Simulation summary

r2SCAN meta-GGA run on Rb2LiYF6 (space group Fm-3m), (111) surface (remark: about 1.4 eV more on a face of like energy) finished: semi-local DFT electron affinity (EA) = -0.50 eV, depth of the valence band maximum below the vacuum level in semilocal DFT = 7.59 eV
r²SCAN+rVV10 run on Al2Te4O11 (space group P21/c), (10-2) surface finished: semi-local DFT electron affinity (EA) = 2.54 eV, depth of the valence band maximum below the vacuum level in semilocal DFT = 5.72 eV
r²SCAN+rVV10 run on (111)-oriented cubic rubidium aluminate surface (space group Fd3̄m) (remark: from the mean of two faces 0.8 eV apart; about 0.7 eV less on a face of like energy; the crystal distorts in a learned potential) finished: semi-local DFT electron affinity (EA) = 0.50 eV, depth of the valence band maximum below the vacuum level in semilocal DFT = 4.81 eV
r²SCAN+rVV10 run on (100)-oriented alpha-aluminum oxyhydroxide surface finished: semi-local DFT electron affinity (EA) = 0.35 eV, depth of the valence band maximum below the vacuum level in semilocal DFT = 6.98 eV